{"compound": "AgInSn", "space_group": "P1", "method": "r2SCAN", "intraband plasma frequency [eV]": 5.67, "root mean square (RMS) electron velocity on the Fermi surface [×10⁵ m/s]": 9.48, "resistivity–mean free path product (ρλ) [×10⁻¹⁶ Ω m²]": 15.5, "ħω_p,min [eV]": 4.74, "maximum plasma energy ħω_p [eV]": 6.11, "resistivity × MFP along the best axis [×10⁻¹⁶ Ω m²]": 13.4}
{"compound": "Ni5AlP", "space_group": "P4/mmm", "method": "r2SCAN", "intraband plasma frequency [eV]": 3.00, "root mean square (RMS) electron velocity on the Fermi surface [×10⁵ m/s]": 5.14, "resistivity–mean free path product (ρλ) [×10⁻¹⁶ Ω m²]": 29.6, "ħω_p,min [eV]": 2.81, "maximum plasma energy ħω_p [eV]": 3.35, "resistivity × MFP along the best axis [×10⁻¹⁶ Ω m²]": 23.2}
{"compound": "La2Rh2AsPO2", "space_group": "P4mm", "method": "r2SCAN", "intraband plasma frequency [eV]": 3.19, "root mean square (RMS) electron velocity on the Fermi surface [×10⁵ m/s]": 4.45, "resistivity–mean free path product (ρλ) [×10⁻¹⁶ Ω m²]": 22.5, "ħω_p,min [eV]": 0.26, "maximum plasma energy ħω_p [eV]": 3.91, "resistivity × MFP along the best axis [×10⁻¹⁶ Ω m²]": 15.0}
{"compound": "Tl2RhBr6", "space_group": "Fm-3m", "method": "r²SCAN+rVV10", "intraband plasma frequency [eV]": 1.30, "root mean square (RMS) electron velocity on the Fermi surface [×10⁵ m/s]": 1.57, "resistivity–mean free path product (ρλ) [×10⁻¹⁶ Ω m²]": 48.1, "transport spin polarisation [%]": -100}
{"compound": "Sc6GeS4", "space_group": "Cmcm", "method": "r2SCAN", "intraband plasma frequency [eV]": 2.22, "root mean square (RMS) electron velocity on the Fermi surface [×10⁵ m/s]": 2.77, "resistivity–mean free path product (ρλ) [×10⁻¹⁶ Ω m²]": 30.4, "ħω_p,min [eV]": 1.78, "maximum plasma energy ħω_p [eV]": 2.46, "resistivity × MFP along the best axis [×10⁻¹⁶ Ω m²]": 25.2}
{"compound": "Zn3In2Ga4", "space_group": "Fmmm", "method": "r2SCAN", "intraband plasma frequency [eV]": 8.11, "root mean square (RMS) electron velocity on the Fermi surface [×10⁵ m/s]": 12.2, "resistivity–mean free path product (ρλ) [×10⁻¹⁶ Ω m²]": 9.63, "ħω_p,min [eV]": 7.87, "maximum plasma energy ħω_p [eV]": 8.42, "resistivity × MFP along the best axis [×10⁻¹⁶ Ω m²]": 8.83}
{"compound": "LiV4Ru5", "space_group": "P4/mmm", "method": "r2SCAN", "intraband plasma frequency [eV]": 4.14, "root mean square (RMS) electron velocity on the Fermi surface [×10⁵ m/s]": 3.74, "resistivity–mean free path product (ρλ) [×10⁻¹⁶ Ω m²]": 12.6, "ħω_p,min [eV]": 2.27, "maximum plasma energy ħω_p [eV]": 4.81, "resistivity × MFP along the best axis [×10⁻¹⁶ Ω m²]": 9.25}
{"compound": "Ca3Rh2As2", "space_group": "Pbcm", "method": "r2SCAN", "intraband plasma frequency [eV]": 2.26, "root mean square (RMS) electron velocity on the Fermi surface [×10⁵ m/s]": 4.00, "resistivity–mean free path product (ρλ) [×10⁻¹⁶ Ω m²]": 41.0, "ħω_p,min [eV]": 0.88, "maximum plasma energy ħω_p [eV]": 3.36, "resistivity × MFP along the best axis [×10⁻¹⁶ Ω m²]": 19.8}
{"compound": "Nb2Pt9Ag", "space_group": "P4/mmm", "method": "r2SCAN", "intraband plasma frequency [eV]": 3.01, "root mean square (RMS) electron velocity on the Fermi surface [×10⁵ m/s]": 3.46, "resistivity–mean free path product (ρλ) [×10⁻¹⁶ Ω m²]": 21.3, "ħω_p,min [eV]": 2.70, "maximum plasma energy ħω_p [eV]": 3.16, "resistivity × MFP along the best axis [×10⁻¹⁶ Ω m²]": 20.5}
{"compound": "CuGa", "space_group": "C2/m", "method": "r2SCAN", "intraband plasma frequency [eV]": 7.63, "root mean square (RMS) electron velocity on the Fermi surface [×10⁵ m/s]": 12.5, "resistivity–mean free path product (ρλ) [×10⁻¹⁶ Ω m²]": 10.9, "ħω_p,min [eV]": 7.27, "maximum plasma energy ħω_p [eV]": 7.98, "resistivity × MFP along the best axis [×10⁻¹⁶ Ω m²]": 10.2}
{"compound": "ScTiS3", "space_group": "C2/m", "method": "r2SCAN", "intraband plasma frequency [eV]": 1.21, "root mean square (RMS) electron velocity on the Fermi surface [×10⁵ m/s]": 1.96, "resistivity–mean free path product (ρλ) [×10⁻¹⁶ Ω m²]": 70.0, "ħω_p,min [eV]": 0.71, "maximum plasma energy ħω_p [eV]": 1.40, "resistivity × MFP along the best axis [×10⁻¹⁶ Ω m²]": 52.5}
{"compound": "Ag2CuS2", "space_group": "Immm", "method": "r2SCAN", "intraband plasma frequency [eV]": 3.51, "root mean square (RMS) electron velocity on the Fermi surface [×10⁵ m/s]": 5.05, "resistivity–mean free path product (ρλ) [×10⁻¹⁶ Ω m²]": 22.7, "ħω_p,min [eV]": 1.30, "maximum plasma energy ħω_p [eV]": 4.44, "resistivity × MFP along the best axis [×10⁻¹⁶ Ω m²]": 15.1}
{"compound": "YPtSn", "space_group": "P-62m", "method": "r2SCAN", "intraband plasma frequency [eV]": 2.95, "root mean square (RMS) electron velocity on the Fermi surface [×10⁵ m/s]": 4.92, "resistivity–mean free path product (ρλ) [×10⁻¹⁶ Ω m²]": 28.9, "ħω_p,min [eV]": 2.28, "maximum plasma energy ħω_p [eV]": 3.97, "resistivity × MFP along the best axis [×10⁻¹⁶ Ω m²]": 15.6}
{"compound": "Zn7Al5", "space_group": "C2/m", "method": "r2SCAN", "intraband plasma frequency [eV]": 7.37, "root mean square (RMS) electron velocity on the Fermi surface [×10⁵ m/s]": 10.4, "resistivity–mean free path product (ρλ) [×10⁻¹⁶ Ω m²]": 10.2, "ħω_p,min [eV]": 6.49, "maximum plasma energy ħω_p [eV]": 7.95, "resistivity × MFP along the best axis [×10⁻¹⁶ Ω m²]": 9.30}
{"compound": "Ba6P2SBr2", "space_group": "C2/m", "method": "r²SCAN+rVV10", "intraband plasma frequency [eV]": 1.73, "root mean square (RMS) electron velocity on the Fermi surface [×10⁵ m/s]": 3.22, "resistivity–mean free path product (ρλ) [×10⁻¹⁶ Ω m²]": 55.2, "ħω_p,min [eV]": 1.51, "maximum plasma energy ħω_p [eV]": 1.96, "resistivity × MFP along the best axis [×10⁻¹⁶ Ω m²]": 42.9}
{"compound": "YbB6", "space_group": "Pm-3m", "method": "r2SCAN", "intraband plasma frequency [eV]": 1.57, "root mean square (RMS) electron velocity on the Fermi surface [×10⁵ m/s]": 2.14, "resistivity–mean free path product (ρλ) [×10⁻¹⁶ Ω m²]": 53.1}
{"compound": "Mn4ZnC2As", "space_group": "P-6m2", "method": "r2SCAN", "intraband plasma frequency [eV]": 1.92, "root mean square (RMS) electron velocity on the Fermi surface [×10⁵ m/s]": 2.41, "resistivity–mean free path product (ρλ) [×10⁻¹⁶ Ω m²]": 34.3, "ħω_p,min [eV]": 0.71, "maximum plasma energy ħω_p [eV]": 2.30, "resistivity × MFP along the best axis [×10⁻¹⁶ Ω m²]": 24.3}
{"compound": "MoSi2-type Au2Al", "space_group": "I4/mmm", "method": "r2SCAN", "intraband plasma frequency [eV]": 7.64, "root mean square (RMS) electron velocity on the Fermi surface [×10⁵ m/s]": 12.9, "resistivity–mean free path product (ρλ) [×10⁻¹⁶ Ω m²]": 11.1, "ħω_p,min [eV]": 6.57, "maximum plasma energy ħω_p [eV]": 8.11, "resistivity × MFP along the best axis [×10⁻¹⁶ Ω m²]": 10.0}
{"compound": "Cu8ZnIn2", "space_group": "Immm", "method": "r2SCAN", "intraband plasma frequency [eV]": 7.40, "root mean square (RMS) electron velocity on the Fermi surface [×10⁵ m/s]": 10.1, "resistivity–mean free path product (ρλ) [×10⁻¹⁶ Ω m²]": 9.40, "ħω_p,min [eV]": 6.58, "maximum plasma energy ħω_p [eV]": 7.87, "resistivity × MFP along the best axis [×10⁻¹⁶ Ω m²]": 8.73}
{"compound": "Sc3Au2In2", "space_group": "Cmmm", "method": "r2SCAN", "intraband plasma frequency [eV]": 3.51, "root mean square (RMS) electron velocity on the Fermi surface [×10⁵ m/s]": 4.37, "resistivity–mean free path product (ρλ) [×10⁻¹⁶ Ω m²]": 18.9, "ħω_p,min [eV]": 2.43, "maximum plasma energy ħω_p [eV]": 4.02, "resistivity × MFP along the best axis [×10⁻¹⁶ Ω m²]": 15.0}
{"compound": "Sr8AgGa2", "space_group": "Cm", "method": "r2SCAN", "intraband plasma frequency [eV]": 1.36, "root mean square (RMS) electron velocity on the Fermi surface [×10⁵ m/s]": 2.18, "resistivity–mean free path product (ρλ) [×10⁻¹⁶ Ω m²]": 62.8, "ħω_p,min [eV]": 1.28, "maximum plasma energy ħω_p [eV]": 1.44, "resistivity × MFP along the best axis [×10⁻¹⁶ Ω m²]": 55.3}
{"compound": "ZrPt2Cu", "space_group": "Pmmn", "method": "r2SCAN", "intraband plasma frequency [eV]": 4.96, "root mean square (RMS) electron velocity on the Fermi surface [×10⁵ m/s]": 6.56, "resistivity–mean free path product (ρλ) [×10⁻¹⁶ Ω m²]": 14.1, "ħω_p,min [eV]": 3.48, "maximum plasma energy ħω_p [eV]": 5.80, "resistivity × MFP along the best axis [×10⁻¹⁶ Ω m²]": 10.8}
{"compound": "Au8InAl2", "space_group": "C2/m", "method": "r2SCAN", "intraband plasma frequency [eV]": 6.29, "root mean square (RMS) electron velocity on the Fermi surface [×10⁵ m/s]": 11.0, "resistivity–mean free path product (ρλ) [×10⁻¹⁶ Ω m²]": 14.2, "ħω_p,min [eV]": 5.75, "maximum plasma energy ħω_p [eV]": 6.73, "resistivity × MFP along the best axis [×10⁻¹⁶ Ω m²]": 12.5}
{"compound": "YPt8Ag3", "space_group": "R3m", "method": "r2SCAN", "intraband plasma frequency [eV]": 4.56, "root mean square (RMS) electron velocity on the Fermi surface [×10⁵ m/s]": 5.05, "resistivity–mean free path product (ρλ) [×10⁻¹⁶ Ω m²]": 13.0, "ħω_p,min [eV]": 4.29, "maximum plasma energy ħω_p [eV]": 4.69, "resistivity × MFP along the best axis [×10⁻¹⁶ Ω m²]": 12.4}
{"compound": "LaAg4In2", "space_group": "I4/mmm", "method": "r2SCAN", "intraband plasma frequency [eV]": 4.30, "root mean square (RMS) electron velocity on the Fermi surface [×10⁵ m/s]": 6.34, "resistivity–mean free path product (ρλ) [×10⁻¹⁶ Ω m²]": 18.0, "ħω_p,min [eV]": 4.17, "maximum plasma energy ħω_p [eV]": 4.56, "resistivity × MFP along the best axis [×10⁻¹⁶ Ω m²]": 16.2}
{"compound": "Sr2PdZn4Ga3", "space_group": "P-4m2", "method": "r2SCAN", "intraband plasma frequency [eV]": 4.87, "root mean square (RMS) electron velocity on the Fermi surface [×10⁵ m/s]": 7.21, "resistivity–mean free path product (ρλ) [×10⁻¹⁶ Ω m²]": 15.4, "ħω_p,min [eV]": 3.48, "maximum plasma energy ħω_p [eV]": 5.43, "resistivity × MFP along the best axis [×10⁻¹⁶ Ω m²]": 12.3}
{"compound": "Ba8Pd2As", "space_group": "P-1", "method": "r²SCAN+rVV10", "intraband plasma frequency [eV]": 0.99, "root mean square (RMS) electron velocity on the Fermi surface [×10⁵ m/s]": 1.68, "resistivity–mean free path product (ρλ) [×10⁻¹⁶ Ω m²]": 94.5, "ħω_p,min [eV]": 0.79, "maximum plasma energy ħω_p [eV]": 1.14, "resistivity × MFP along the best axis [×10⁻¹⁶ Ω m²]": 74.2}
{"compound": "CaCu2GaS4", "space_group": "I-42m", "method": "r2SCAN", "intraband plasma frequency [eV]": 1.67, "root mean square (RMS) electron velocity on the Fermi surface [×10⁵ m/s]": 2.54, "resistivity–mean free path product (ρλ) [×10⁻¹⁶ Ω m²]": 46.7, "ħω_p,min [eV]": 0.63, "maximum plasma energy ħω_p [eV]": 2.00, "resistivity × MFP along the best axis [×10⁻¹⁶ Ω m²]": 33.0}
{"compound": "CsPtNpS3", "space_group": "Cmcm", "method": "r²SCAN+rVV10", "intraband plasma frequency [eV]": 1.73, "root mean square (RMS) electron velocity on the Fermi surface [×10⁵ m/s]": 3.12, "resistivity–mean free path product (ρλ) [×10⁻¹⁶ Ω m²]": 52.3, "ħω_p,min [eV]": 0.24, "maximum plasma energy ħω_p [eV]": 2.85, "resistivity × MFP along the best axis [×10⁻¹⁶ Ω m²]": 19.8}
{"compound": "Pd6Au5Zn", "space_group": "Cmmm", "method": "r2SCAN", "intraband plasma frequency [eV]": 5.49, "root mean square (RMS) electron velocity on the Fermi surface [×10⁵ m/s]": 7.77, "resistivity–mean free path product (ρλ) [×10⁻¹⁶ Ω m²]": 14.4, "ħω_p,min [eV]": 5.45, "maximum plasma energy ħω_p [eV]": 5.54, "resistivity × MFP along the best axis [×10⁻¹⁶ Ω m²]": 14.1}
{"compound": "U3Si", "space_group": "I4/mcm", "method": "r2SCAN", "intraband plasma frequency [eV]": 3.35, "root mean square (RMS) electron velocity on the Fermi surface [×10⁵ m/s]": 2.34, "resistivity–mean free path product (ρλ) [×10⁻¹⁶ Ω m²]": 11.6, "ħω_p,min [eV]": 3.15, "maximum plasma energy ħω_p [eV]": 3.72, "resistivity × MFP along the best axis [×10⁻¹⁶ Ω m²]": 9.74}
{"compound": "Ti3Ni2Au3", "space_group": "P-62m", "method": "r2SCAN", "intraband plasma frequency [eV]": 2.99, "root mean square (RMS) electron velocity on the Fermi surface [×10⁵ m/s]": 2.78, "resistivity–mean free path product (ρλ) [×10⁻¹⁶ Ω m²]": 17.2, "ħω_p,min [eV]": 1.89, "maximum plasma energy ħω_p [eV]": 4.44, "resistivity × MFP along the best axis [×10⁻¹⁶ Ω m²]": 8.77}